Simulation summary

Pt5ScSi(112) surface (P4/mmm, no. 123) / RPBE / RPBE molecular adsorption energy of CO2: -0.11 eV
MoNb3TmS8(0001) surface (P63/mmc, no. 194) / RPBE / RPBE molecular adsorption energy of CO2: -0.87 eV
InPt2Na2(0001) surface (P-3m1, no. 164) / RPBE / RPBE molecular adsorption energy of CO2: -1.05 eV
YPd2Cu6Au4 (Immm), (001) surface / RPBE / RPBE molecular adsorption energy of CO2: -0.68 eV
Sn3Ni5Li(10-10) surface (P6322, no. 182) / RPBE / RPBE molecular adsorption energy of CO2: -0.19 eV
SrLa3Cr4O12 (Cm), (110) surface / RPBE / RPBE molecular adsorption energy of CO2: -0.76 eV
In2Tl2AuPt3BaK(11-2) surface (Pm, no. 6) / RPBE / RPBE molecular adsorption energy of CO2: -0.33 eV
LaMo6Se6S2 (R-3), (11-20) surface / RPBE / RPBE molecular adsorption energy of CO2: -0.17 eV